MACE-MPA-0 (machine-learned potential) gives Al5P2AsSb2 in R3m, no. 160 a bulk modulus of 73 GPa.
GGA-PBEsol gives Nb3CoAl3Si2 (niobium cobalt aluminum silicide) in P-62m, no. 189 a bulk modulus of 179 GPa.
PET-MAD-S 1.6 (machine-learned potential) gives MgAg2HfTe4 (magnesium silver hafnium telluride) in I-42m, no. 121 a bulk modulus of 42 GPa.
GGA-PBEsol gives Rb2HfCl4Br2 in I4/m, no. 87 a bulk modulus of 10 GPa.